First-principles data

We ran r²SCAN on the (010) surface plane of orthorhombic BiClMnS2 [Pnma, No. 62] (5.7-Å-thick slab) (remark: not the ground state) and found that its magnetization M is 1.00 μB per atom. We ran HSE06 on a (010)-oriented film of CrPt5 (ca. 12 Å thick, outermost platinum exchanged for nickel) and found that its magnetization M is 0.92 μB per atom. We ran MS0 on orthorhombic AgCr4Se4Te4Zn [Imm2, No. 44] and found that its magnetization M is 0.82 μB per atom. When the (100) surface plane of tetragonal Ga2Hf2Ti [P4/mbm, No. 127] (3.5-Å-thick slab) is calculated with HSE06, the magnetization M is 0.65 μB per atom.